DFT results

r²SCAN gives monoclinic CsAgFeF6 (C2/c) a magnetic moment of 0.0 μB per atom.

r²SCAN gives Na3(HSO4)(SO4)·2H2O (P1) a density of 2.30 g/cm³, an energy above competing phases of 20 meV/atom and a cohesive energy of 4.01 eV/atom.

r²SCAN gives hexagonal W2OsBe3 (P63/mmc) a formation energy of -0.2 eV per atom.

HSE06 gives monoclinic Ba3Tm2O6 (C2/m) a formation energy of -3.1 eV per atom.